Calculated properties

a single Ir adatom on bare AlN(10-10) by transition-state theory on r2SCAN+rVV10 (remark: this method missed its lab check on barriers; assumes that the spin changes freely along the path) → rate per path of hopping in the second easiest direction (25 °C) 7.2e-12 s⁻¹, rate per path of hopping in the second easiest direction (100 °C) 4.3e-07 s⁻¹, rate per path of hopping in the second easiest direction (250 °C) 0.12 s⁻¹, rate per path of hopping in the second easiest direction (400 °C) 120 s⁻¹